Simulation summary

[DFT (r2SCAN)] Mg3CuAl3Ge2 [P-62m]: density of states within about 0.2 eV of the Fermi energy = 0.282 states/eV per atom
[hybrid DFT (HSE06)] Sc6Sn2N [No. 225]: density of states within about 0.2 eV of the Fermi energy = 0.839 states/eV per atom
[hybrid DFT (HSE06)] Sr2Ca3Zn2 [No. 12]: density of states within about 0.2 eV of the Fermi energy = 0.865 states/eV per atom
[vdW-DF-cx] Mg4IrCu2, (0001) film, ~14 Å thick, indexed on the ordered crystal's axes: density of states within about 0.2 eV of the Fermi energy = 0.560 states/eV per atom
[HSE12] CrGe2 [No. 62], (001) slab, slab thickness = 8.2 Å: density of states within about 0.2 eV of the Fermi energy = 0.284 states/eV per atom, near-E_F spin polarization = -2.72 %, highest spin moment of any atom = 3.614 μB
[hybrid DFT (HSE06)] PdTe [No. 160], (11-20) slab, slab thickness = 11.0 Å: density of states within about 0.2 eV of the Fermi energy = 0.242 states/eV per atom
[DFT (r2SCAN)] Y3AgAl3Ge2 [P-62m]: density of states within about 0.2 eV of the Fermi energy = 0.413 states/eV per atom
[DFT (r2SCAN)] Fe2Co [Fmmm], (001) surface, 17.8 Å film: density of states within about 0.2 eV of the Fermi energy = 0.508 states/eV per atom, near-E_F spin polarization = -50.27 %, highest spin moment of any atom = 2.849 μB
[vdW-DF] Nb2Co2In [No. 127], (100) slab, slab thickness = 14.0 Å: density of states within about 0.2 eV of the Fermi energy = 0.854 states/eV per atom
[DFT-LDA] TaMnPt2 [No. 139], (100) slab, slab thickness = 5.8 Å: density of states within about 0.2 eV of the Fermi energy = 0.974 states/eV per atom, near-E_F spin polarization = -10.34 %, highest spin moment of any atom = 3.772 μB
[HISS+SOC] LaScP [No. 139], (100) slab, slab thickness = 8.3 Å: density of states within about 0.2 eV of the Fermi energy = 0.746 states/eV per atom
[WC] ordered Zr0.5Ti0.5Ge0.5Si1.5 [No. 5], (100) slab, slab thickness = 6.5 Å: density of states within about 0.2 eV of the Fermi energy = 0.606 states/eV per atom
[DFT (PBEsol)] MgTi2Mo [P4/mmm], (110) surface, 11.4 Å film: density of states within about 0.2 eV of the Fermi energy = 1.229 states/eV per atom
[optB88-vdW] BaPt4In6 [No. 121], (001) slab, slab thickness = 10.0 Å (remark: doubtful): density of states within about 0.2 eV of the Fermi energy = 0.682 states/eV per atom
[DFT (PBEsol)] SrCo2GeN [No. 63]: density of states within about 0.2 eV of the Fermi energy = 0.502 states/eV per atom, Hill shear modulus = 75.56 GPa, Hill Young's modulus E_H = 190.5 GPa, Poisson's ratio ν_H in the Hill approximation = 0.261, longitudinal sound velocity v_l (polycrystalline) = 5.803 km/s, S-wave velocity of the polycrystalline material = 3.302 km/s
[DFT (r2SCAN)] LaSc2Ga2 [No. 139], (100) slab, slab thickness = 8.8 Å: density of states within about 0.2 eV of the Fermi energy = 1.046 states/eV per atom
[r²SCAN+SOC] La2AgSi3 [No. 187], (11-20) slab, slab thickness = 4.2 Å: density of states within about 0.2 eV of the Fermi energy = 0.476 states/eV per atom
[DFT (r2SCAN)] Rh5Sn [Cmmm], (010) surface, 17.4 Å film: density of states within about 0.2 eV of the Fermi energy = 1.179 states/eV per atom
[HSE03] Mn2AuC [No. 166]: density of states within about 0.2 eV of the Fermi energy = 0.335 states/eV per atom, near-E_F spin polarization = -43.86 %, highest spin moment of any atom = 2.981 μB
[DFT (r2SCAN)] ScPtSn [No. 186]: density of states within about 0.2 eV of the Fermi energy = 0.645 states/eV per atom
[hybrid DFT (HSE06)] BaAu2AgGa [I-4m2], (100) surface, 8.9 Å film (remark: doubtful): density of states within about 0.2 eV of the Fermi energy = 0.363 states/eV per atom
[HISS] NiAu2 [No. 12], (001) slab, slab thickness = 20.1 Å: density of states within about 0.2 eV of the Fermi energy = 0.240 states/eV per atom, near-E_F spin polarization = 0.02 %, highest spin moment of any atom = 0.989 μB
[DFT (r2SCAN)] BaRhPdSb2 [No. 129], (100) slab, slab thickness = 9.4 Å: density of states within about 0.2 eV of the Fermi energy = 0.674 states/eV per atom
[vdW-DF2] LaRuPdSi2 [No. 119], (100) slab, slab thickness = 12.3 Å: density of states within about 0.2 eV of the Fermi energy = 0.496 states/eV per atom